Simulation summary

| Crystal | Space group | System | Theory | Remark | Result |
|---|---|---|---|---|---|
| bixbyite In2O3 | Ia-3 | Y on In's site, on the 24d site with 6 O neighbours at a mean 2.19 Å | DD-RSH-CAM | - | r_min(Y–O), charge state q = 0 2.20 Å; Y dopant offset from the lattice site at q = 0 0.02 Å |
| tetragonal perovskite BaTiO3 | - | yttrium at the titanium position (Y_Ti) | r2SCAN | the perfect host is probably unstable at 0 K | r_min(Y–O), charge state q = +1 2.15 Å; Y dopant offset from the lattice site at q = +1 0.07 Å |